{"formula": "Al3 Cu2 Sr1", "sg": "Cmcm, orthorhombic", "case": "neutral Cu on the Al site (CuAl) (8-fold site), vs. pure elements, 24 atoms/cell", "xc": "r²SCAN", "formation energy E_f [eV]": 0.52}
{"formula": "Al1 Au14 Mg1", "sg": "P4/mmm, tetragonal", "case": "neutral Mg on the Au site (MgAu) (site 4 of 5), vs. pure elements, 32 atoms/cell", "xc": "r²SCAN", "formation energy E_f [eV]": -1.02}
{"formula": "As2 B1 Ga1", "sg": "I-42d, tetragonal", "case": "neutral As-site vacancy (VAs), vs. pure elements, 64 atoms/cell", "xc": "HSE06", "remark": "doubtful: it includes the strain energy of another functional's geometry", "formation energy E_f [eV]": 4.06}
{"formula": "Co1 Fe1 Si1", "sg": "P-62m, hexagonal", "case": "neutral Fe-site vacancy (VFe), vs. pure elements, 27 atoms/cell", "xc": "PBEsol", "formation energy E_f [eV]": 1.49}
{"formula": "Cd3Hg3S5Te", "sg": "Cm", "case": "neutral Te-on-S antisite (site 3 of 3), 36-atom cell, from the pure elements", "xc": "HSE06", "remark": "doubtful: it includes the strain energy of another functional's geometry", "formation energy E_f [eV]": 0.50}
{"formula": "MgCd5Te6", "sg": "P2", "case": "neutral Mg-on-Cd antisite (site 1 of 3), 24-atom cell, from the pure elements", "xc": "MS-PBEl", "remark": "doubtful: it includes the strain energy of another functional's geometry", "formation energy E_f [eV]": -0.98}
{"formula": "MgY2HfO6", "sg": "R3", "case": "neutral O vacancy (site 1 of 2), 40-atom cell, from the pure elements", "xc": "HSE06", "remark": "doubtful: it includes the strain energy of another functional's geometry", "formation energy E_f [eV]": 6.85}
{"formula": "Ag1 Ca2", "sg": "I4/mcm, tetragonal", "case": "neutral Ag-site vacancy (VAg), Ag-rich limit, 24-atom supercell", "xc": "PBEsol", "formation energy E_f [eV]": 0.90}